Computed values

| formula | space group | theory | theoretical density [g/cc] | decomposition energy (negative if stable) [meV/atom] | cohesive energy per atom [eV per atom] | D(EF) [per eV per atom] |
|---|---|---|---|---|---|---|
| K2AcNb2O7 | I4/mmm | DFT-r2SCAN | 5.65 | -42 | 6.12 | 0.09 |